DFT results

gas-phase reaction Mn(CO)4 → Mn(CO)3 + CO / PBE0-D3(BJ) (remark: a ground state's spin is unsure) / Mn-C bond length to the leaving ligand in the reactant: 1.845 Å / total WMBO to the leaving ligand: 0.83 / relaxed bond stiffness (inverse compliance) of the bond being cleaved: 236 N/m / total Bader charge of the departing ligand in the reactant complex: -0.23 e / electronic dissociation energy to unrelaxed fragments: 174 kJ/mol
gas-phase reaction Mn(SiH3)(CO)5 → Mn(SiH3)(CO)4 + CO / PBE0-D3(BJ) / Mn-C bond length to the leaving ligand in the reactant: 1.829 Å / total WMBO to the leaving ligand: 0.76 / relaxed bond stiffness (inverse compliance) of the bond being cleaved: 277 N/m / total Bader charge of the departing ligand in the reactant complex: -0.17 e / electronic dissociation energy to unrelaxed fragments: 213 kJ/mol